TaMo2CN2 (P-6m2), (11-20) surface, 8.7 Å film | HSE | computed band gap 0.00 eV
CsPO2H2 (Pnma) | HSE | computed band gap 6.67 eV
orthorhombic tungsten digermanide (100) (Pnma, orthorhombic), 12.7 Å thick film | GGA-PBEsol | computed band gap 0.00 eV
hexagonal titanium gold zinc carbide (Ti4AuZnC2) (P-6m2, hexagonal), (11-20) slab, 7.6 Å thick film | HSE | computed band gap 0.00 eV
monoclinic zirconium cobalt germanide (Zr2CoGe) (P2_1/m, monoclinic), (100) slab, 10.1 Å thick film | HISS | computed band gap 0.00 eV
Ca5PdAg4 (P4/mmm), (110) surface, 5.1 Å film | HSE | computed band gap 0.00 eV
cubic yttrium tungsten copper oxide (YW4Cu3O12) (Im-3, cubic) | HSE03 | computed band gap 0.00 eV
barium zinc phosphide (BaZnP), (010) surface slab, thickness ≈ 12 Å, indices referred to the ordered cell | GGA-PBEsol | computed band gap 0.23 eV
La-Pd-Zn-Al compound La3Pd6Zn2Al, (10-10) surface slab, roughly 10 angstroms thick, using the ordered phase's crystallographic axes, outermost lanthanum atoms replaced by yttrium | HSE | computed band gap 0.00 eV
tetragonal nickel tin telluride (Ni6SnTe2) (I4mm, tetragonal), (100) slab, 7.5 Å thick film | optB88-vdW | computed band gap 0.00 eV
rhombohedral GaAl4N2As3 (11-20) (R3m, rhombohedral), 5.5 Å thick film | HISS (remark: doubtful: the cells may differ in a second way, such as a distortion that only some of them made, so their differences needn't come from the stated change) | computed band gap 1.50 eV
β-silver gallium oxide (010), 10.6 Å thick film | GGA-PBEsol | computed band gap 0.48 eV; vs observed: bulk AgGaO2 (β, cristobalite structure, Pna21): band gap = 2.18 eV
FeCoNi6 (Fm-3m) | HISS | computed band gap 0.00 eV
triclinic Cs4Se2Te3S (P1, triclinic) | HSEsol | computed band gap 1.34 eV
ZrMoS2Te2 (Cm), sheet, 2 layers | MGGAC | computed band gap 0.00 eV
orthorhombic triiron boride (010) (Pnma, orthorhombic), 9.8 Å thick film | HSE | computed band gap 0.00 eV
triclinic Ir-Pt-Pd compound Ir3Pt2Pd (P-1, triclinic) | vdW-DF2 | computed band gap 0.00 eV
monoclinic copper silver nickel oxide (CuAg2Ni3O6) (C2/m, monoclinic) | EV93 | computed band gap 0.00 eV
trigonal Zr3S5Te (P31m, trigonal) | HSE06+D3 | computed band gap 1.40 eV
AsS2 (C2), sheet, 2 layers | mTASK | computed band gap 3.15 eV
tetragonal Ir-Rh compound Ir5Rh4 (001) (I4/mmm, tetragonal), 5.7 Å thick film | r²SCAN | computed band gap 0.00 eV
rhombohedral BaSrBiAt (11-20) (R3m, rhombohedral), 7.5 Å thick film | HSE | computed band gap 0.82 eV
tetragonal Hf-Mn-Ir compound Hf3MnIr2 (110) (P4/mmm, tetragonal), 6.9 Å thick film | GGA-PBEsol | computed band gap 0.00 eV
monoclinic Y6C2NTe3 (010) (C2/m, monoclinic), 5.6 Å thick film | HSE | computed band gap 0.00 eV
Cu2Al, (001) film, about 11 Å thick, with Ag for the outermost Al | r²SCAN | computed band gap 0.00 eV
Mg5CdS6 (C2/m), (010) surface, 16.6 Å film | r²SCAN | computed band gap 1.98 eV
tetragonal strontium copper manganese germanide (SrCuMnGe2) (I-4m2, tetragonal), (100) slab, 8.4 Å thick film | GGA-PBEsol | computed band gap 0.00 eV
rhombohedral magnesium silver germanide (Mg4Ag3Ge) (R-3m, rhombohedral), (11-20) slab, 9.3 Å thick film | GGA-PBEsol | computed band gap 0.00 eV
CaZr5N6 (C2/m) | LDA | computed band gap 0.00 eV
orthorhombic Ti-Ta-W compound TiTa6W5 (001) (Immm, orthorhombic), 13.6 Å thick film | HSE | computed band gap 0.00 eV
Ba3IrO6 (C2/m) | r²SCAN | computed band gap 0.54 eV
monoclinic calcium zinc germanide (CaZn3Ge2) (C2/m, monoclinic), (100) slab, 21.5 Å thick film | HSE12s | computed band gap 0.00 eV